First-principles data

r2SCAN run on Zr3Pd4 (space group R-3), (10-11) surface, ending in Pd over Zr finished: work function φ = 3.66 eV